With r2SCAN, we obtain for Co1 Fe3 N4 [P-43m, #215] a net moment of 0.15 μB/atom.

Calculations on O8 Ti3 Zn2 [P2_1, #4] with r2SCAN yield a net moment of 0.00 μB/atom.